Simulation summary

According to DFT-HSE06, the complex formed by fluorine substituting for oxygen and fluorine substituting for oxygen (F_{O}–F_{O}) in θ-Al2O3 (charge -1, spin 1/2, on the O site with 3 Al at a mean 1.83 Å and the O site with 3 Al at a mean 1.79 Å, about C1 symmetry, nucleus: O with 3 Al at 1.75 to 1.90 Å, 3.06 Å from the atom with the most spin) has a ¹⁷O HFC principal value A_ii (lowest in magnitude) of -35.7 MHz, a ¹⁷O principal hyperfine coupling constant (middle by magnitude) of -35.7 MHz, a principal component of A(¹⁷O) with the largest absolute value of -50.2 MHz and a core-polarization contribution to the ¹⁷O isotropic hyperfine coupling constant of 3.18 MHz.
At the DFT-HSE06 level, Al on Hf's site next to Lu on Hf's site in monoclinic HfO2 (space group P21/c) (charge -1, spin 1/2, about C1 symmetry, nucleus: O with 3 Hf at 2.10 to 2.15 Å and 1 O at 2.18 Å, 2.18 Å from the atom with the most spin) (remark: this charge is never the stable one) shows a ¹⁷O HFC principal value A_ii (lowest in magnitude) of -2.84 MHz, a ¹⁷O principal hyperfine coupling constant (middle by magnitude) of -3.17 MHz, a principal component of A(¹⁷O) with the largest absolute value of -205 MHz and a core-polarization contribution to the ¹⁷O isotropic hyperfine coupling constant of 57.5 MHz.